Simulation summary

[r²SCAN] Al4NPAs2 [Pm, no. 6]: volume = 18.5 Å³ per atom
[r²SCAN] Ca3GaO [Pm-3m, no. 221]: volume = 21.8 Å³ per atom